monoclinic Nb3W4Mo4 (space group C2/m) | vdW-DF2 | electronic DOS in a window of about ±0.4 eV centered on the Fermi energy 0.504 states/eV per atom
HfZrSbAs (space group P63mc) | HSE06 | electronic DOS in a window of about ±0.4 eV centered on the Fermi energy 0.240 states/eV per atom
Sr2Pd3 (space group C2/c), Ta substituting for Sr, 1 in 12 | optPBE-vdW | electronic DOS in a window of about ±0.4 eV centered on the Fermi energy 0.432 states/eV per atom
orthorhombic Fe3Pd13 (space group Amm2), copper-on-palladium substitution (site 3 of 7), on 1 of 26 sublattice sites | HSEsol | electronic DOS in a window of about ±0.4 eV centered on the Fermi energy 0.426 states/eV per atom | DOS spin polarization near EF -47.70 % | largest single-site spin moment (m_max) 3.818 μB